Computed values

* bcc gold, substitutional Cr, doped with 3.12% chromium: DFT-PBEsol cell parameter a 3.241 Å, average bond length at the dopant site (8 nearest neighbors) 2.779 Å, volume change per atom -0.326 %
* FeMnSi (P3m1): DFT-r2SCAN (remark: not the ground state; doubtful) cell parameter a 3.912 Å, cell length c 4.824 Å
* GeSnTe2 (Pm), In at the Ge position (site 2 of 2), sublattice concentration 1/8: DFT-r2SCAN cell parameter a 4.530 Å, lattice parameter b 4.352 Å, cell length c 12.54 Å, average bond length at the dopant site (6 nearest neighbors) 3.189 Å, volume change per atom -0.396 %
* Cd2S2TeZn (P3m1), In at the Cd position (site 4 of 4), doped with 25% indium: DFT-r2SCAN cell parameter a 4.275 Å, cell length c 20.60 Å, average bond length at the dopant site (4 nearest neighbors) 2.618 Å, volume change per atom 2.828 %
* AsGa3PSb (P3m1), Se at the P position (site 1 of 2), sublattice concentration 1/8: DFT-r2SCAN cell parameter a 4.101 Å, cell length c 19.92 Å, average bond length at the dopant site (4 nearest neighbors) 2.618 Å, volume change per atom 1.331 %
* Ca2HfPbO6 (P21/c): DFT-r2SCAN cell parameter a 5.601 Å, lattice parameter b 5.817 Å, cell length c 9.802 Å
* Li2MnO6Te (R3), Se at the Te position, sublattice concentration 1/4: DFT-r2SCAN cell parameter a 4.952 Å, cell length c 13.01 Å, average bond length at the dopant site (6 nearest neighbors) 1.833 Å, volume change per atom -1.698 %
* Al2Pt5Zn (Cmmm): DFT-r2SCAN cell parameter a 7.352 Å, lattice parameter b 7.986 Å, cell length c 3.952 Å, D_calc 15.67 g cm⁻³, mean nearest-neighbor separation 2.635 Å, avg. distance from Zn to its 12 NNs 2.742 Å
* Hf2Se3 (R-3), S at the Se position, doped with 8.33% sulfur: DFT-r2SCAN cell parameter a 6.447 Å, cell length c 18.80 Å, average bond length at the dopant site (4 nearest neighbors) 2.574 Å, volume change per atom -0.992 %
* chalcopyrite silver indium diselenide, Ca at the Ag position, sublattice concentration 1/8: DFT-r2SCAN cell parameter a 6.206 Å, cell length c 11.98 Å, average bond length at the dopant site (4 nearest neighbors) 2.835 Å, volume change per atom 2.777 %
* Au18Pd14Pt (C2/m): DFT-PBEsol cell parameter a 14.61 Å, lattice parameter b 10.41 Å, cell length c 7.524 Å
* Pt2S3Se, P substituting for S (site 3 of 3) in a sheet, 1 in 18: DFT-r2SCAN cell parameter a 3.588 Å, lattice parameter b 6.214 Å, height difference Δz between the highest and lowest atoms 2.628 Å, average bond length at the dopant site (3 nearest neighbors) 2.328 Å, areal strain based on area per atom 0.596 %
* Co5Cu3Ni4 (Cm): DFT-PBEsol cell parameter a 9.170 Å, lattice parameter b 2.458 Å, cell length c 11.71 Å, D_calc 9.383 g cm⁻³, mean nearest-neighbor separation 2.427 Å, conventional unit-cell parameter β 105.1 °
* LaAg2Sn2 (P4/nmm): DFT-r2SCAN cell parameter a 4.625 Å, cell length c 11.55 Å
* TaW3Mo4 (Pmmm), Re substituting for W (site 2 of 2), 1 in 12: DFT-r2SCAN cell parameter a 3.169 Å, lattice parameter b 4.486 Å, cell length c 8.968 Å, average bond length at the dopant site (8 nearest neighbors) 2.739 Å, volume change per atom -0.205 %
* Ba3Fe2NbO9 (P-3m1): DFT-PBEsol cell parameter a 5.596 Å, cell length c 6.869 Å